DFT results

We ran PET-MAD-S 1.6 (machine-learned potential) on Rb2AgInBr3Cl3 (space group Fmm2) (remark: doubtful: the cell and its end members may not have kept one structure) and found that its energy of mixing from Rb2AgInBr6 and Rb2AgInCl6 in the Fm-3m structure is 4.057 meV/atom.